We ran r2SCAN meta-GGA on wurtzite AlN with Lu on 50% of the cation sites (stress-free, one quasi-random Al24Lu24N48 cell) and found that its longitudinal wave velocity along the c axis at constant electric displacement is 5.59 km/s.
When wurtzite AlN co-doped with Zn (16.7% of cation sites) and Ta (8.33% of cation sites) (cell and ions relaxed to zero stress, single Al₃₆Zn₈Ta₄N₄₈ SQS cell) is calculated with HSE06 hybrid DFT, the longitudinal wave velocity along the c axis at constant electric displacement is 8.67 km/s.
When wurtzite AlN co-doped with B (12.5% of cation sites) and Gd (12.5% of cation sites) (cell and ions relaxed to zero stress, single Al₃₆B₆Gd₆N₄₈ SQS cell) is calculated with r²SCAN+rVV10, the longitudinal wave velocity along the c axis at constant electric displacement is 8.62 km/s.
When wurtzite ZnO with Li on 4.17% of the cation sites and In on 4.17% of the cation sites (stress-free, one quasi-random Zn44Li2In2O48 cell) is calculated with DFT (PBEsol) (remark: not checked against measurements), the longitudinal wave velocity along the c axis at constant electric displacement is 6.17 km/s.
We ran r2SCAN meta-GGA on wurtzite-type Al₀.₆₇Sc₀.₃₃N with lutetium substituted on 4.17% of the cation sites (cell and ions relaxed to zero stress, single Al₃₀Sc₁₆Lu₂N₄₈ SQS cell) and found that its longitudinal wave velocity along the c axis at constant electric displacement is 8.20 km/s.
We ran r2SCAN meta-GGA on wurtzite Al0.67Sc0.33N with Zn on 2.08% of the cation sites and Ti on 2.08% of the cation sites (stress-free, one quasi-random Al30Sc16TiZnN48 cell) and found that its longitudinal wave velocity along the c axis at constant electric displacement is 8.64 km/s.
When wurtzite AlN doped with 33.3% Sc on the cation sites, with the dopants aligned in continuous columns along the c axis (no applied stress or strain, modeled with an Al₃₂Sc₁₆N₄₈ cell) is calculated with DFT (PBEsol), the longitudinal wave velocity along the c axis at constant electric displacement is 8.70 km/s.
We ran r²SCAN+rVV10 on wurtzite AlN co-doped with Mg (8.33% of cation sites) and Ti (8.33% of cation sites) ((0001)-oriented film at 0% biaxial strain, single Al₄₀Mg₄Ti₄N₄₈ special quasirandom structure) (remark: not checked against measurements) and found that its longitudinal wave velocity along the c axis at constant electric displacement is 10.24 km/s.